Calculated properties

Q: What does LDA (VWN) give for Ni3PdInBi (space group P3m1)?
A: The electronic DOS in a window of about ±0.2 eV centered on the Fermi energy is 0.643 states/eV per atom.